First-principles data

At the EV93 level, Ca₂PdPtO₆ (space group P312, #149) (remark: doubtful) shows a hole effective mass (harmonic mean over directions) of 2.883 m_e. At the PBEsol level, InMnGaF₆ (space group P312, #149) shows a hole effective mass (harmonic mean over directions) of 3.608 m_e, a shear modulus (VRH average) of 11.51 GPa, an E_Hill of 31.29 GPa, a second-order elastic constant C11 of 75.23 GPa, a second-order elastic constant C12 of 49.09 GPa and a second-order elastic constant C13 of 24.00 GPa. According to PBEsol, K₂TlPO₄ (space group I4̄2m, #121) (remark: doubtful) has a hole effective mass (harmonic mean over directions) of 4.263 m_e. According to PBEsol, RbKSe5 (space group Cm) has a hole effective mass (harmonic mean over directions) of 0.439 m_e, a shear modulus (VRH average) of 10.79 GPa, an E_Hill of 27.38 GPa, a ν_VRH of 0.269 and a longitudinal wave velocity of the polycrystalline aggregate of 2.825 km s⁻¹. At the rev-vdW-DF2 level, magnesium wolframate (space group C2/c, #15) (remark: doubtful) shows a hole effective mass (harmonic mean over directions) of 1.499 m_e. At the rVV10 level, germanous oxide (space group Pca2₁, #29) shows a hole effective mass (harmonic mean over directions) of 1.096 m_e. At the r2SCAN level, MgBe₂Zn₂S₅ (space group R3m, #160) shows a hole effective mass (harmonic mean over directions) of 0.565 m_e. According to mBEEF, BiAsSe₃ (space group R3m, #160) has a hole effective mass (harmonic mean over directions) of 0.683 m_e.